DFT results

At the r2SCAN+U level, Ruddlesden-Popper Sr3Fe2O6 shows a one-dimensional rms displacement of Sr atoms at 0 K of 0.039 Å, a one-dimensional rms displacement of Fe atoms at 0 K of 0.037 Å and a one-dimensional rms displacement of O atoms at 0 K of 0.060 Å.
According to r2SCAN meta-GGA, cesium trifluorostannate (#62) has a one-dimensional rms displacement of Cs atoms at 0 K of 0.050 Å, a one-dimensional rms displacement of Sn atoms at 0 K of 0.045 Å and a one-dimensional rms displacement of F atoms at 0 K of 0.080 Å.
According to r2SCAN+rVV10, CsAu3S2 (#164) has a one-dimensional rms displacement of Cs atoms at 0 K of 0.052 Å, a one-dimensional rms displacement of Au atoms at 0 K of 0.044 Å and a one-dimensional rms displacement of S atoms at 0 K of 0.056 Å.
According to r2SCAN meta-GGA, DyVO4 (I41/amd) has a one-dimensional rms displacement of Dy atoms at 0 K of 0.030 Å, a one-dimensional rms displacement of V atoms at 0 K of 0.036 Å and a one-dimensional rms displacement of O atoms at 0 K of 0.060 Å.
At the r2SCAN meta-GGA level, ScIr3B4 (#176) shows a one-dimensional rms displacement of Sc atoms at 0 K of 0.040 Å, a one-dimensional rms displacement of Ir atoms at 0 K of 0.026 Å and a one-dimensional rms displacement of B atoms at 0 K of 0.058 Å.
At the r2SCAN meta-GGA level, InAlWO6 (#163) shows a one-dimensional rms displacement of In atoms at 0 K of 0.033 Å, a one-dimensional rms displacement of Al atoms at 0 K of 0.044 Å, a one-dimensional rms displacement of W atoms at 0 K of 0.027 Å and a one-dimensional rms displacement of O atoms at 0 K of 0.052 Å.
At the r2SCAN meta-GGA level, Z phase (CrNbN) shows a one-dimensional rms displacement of Cr atoms at 0 K of 0.037 Å, a one-dimensional rms displacement of Nb atoms at 0 K of 0.031 Å and a one-dimensional rms displacement of N atoms at 0 K of 0.049 Å.
At the r2SCAN meta-GGA level, orthorhombic SrNbO3 shows a one-dimensional rms displacement of Sr atoms at 0 K of 0.044 Å, a one-dimensional rms displacement of Nb atoms at 0 K of 0.030 Å and a one-dimensional rms displacement of O atoms at 0 K of 0.058 Å.
At the r2SCAN+U level, Ca2MnO3 (Immm) shows a one-dimensional rms displacement of Ca atoms at 0 K of 0.044 Å, a one-dimensional rms displacement of Mn atoms at 0 K of 0.047 Å and a one-dimensional rms displacement of O atoms at 0 K of 0.059 Å.
At the r2SCAN meta-GGA level, gallium(III) selenite (#176) shows a one-dimensional rms displacement of Ga atoms at 0 K of 0.039 Å, a one-dimensional rms displacement of Se atoms at 0 K of 0.039 Å and a one-dimensional rms displacement of O atoms at 0 K of 0.058 Å.
At the r2SCAN meta-GGA level, half-Heusler LuNiBi shows a one-dimensional rms displacement of Lu atoms at 0 K of 0.032 Å, a one-dimensional rms displacement of Ni atoms at 0 K of 0.043 Å and a one-dimensional rms displacement of Bi atoms at 0 K of 0.030 Å.
According to r2SCAN+rVV10, BaLaCuTe3 (#62) has a one-dimensional rms displacement of Ba atoms at 0 K of 0.043 Å, a one-dimensional rms displacement of La atoms at 0 K of 0.038 Å, a one-dimensional rms displacement of Cu atoms at 0 K of 0.057 Å and a one-dimensional rms displacement of Te atoms at 0 K of 0.040 Å.